First-principles data

Task: estimate the GGA-PBE result for orthorhombic AgTe [Pbca].
Answer: density ρ 6.93 g/cc, energy above the lowest-energy combination of other phases -1 meV atom⁻¹ and atomization energy per atom 2.52 eV per atom
When AgTe (empressite, Pnma) is measured, the density is 7.61 g/cm³.

Q: What does r²SCAN give for TiO2 [Imma]?
A: The total magnetic moment per atom is 0.00 μ_B/atom.

Task: estimate the r²SCAN result for K2NaFeO2 [P42/mnm].
Answer: mean atomic volume 20.4 Å³ per atom

Q: What does DD-r2SCANH with spin-orbit coupling give for cubic WO₃?
A: The computed VBM–CBM gap is 1.59 eV.
As measured, WO3 (P21/c) has a band gap of 2.7 eV (indirect).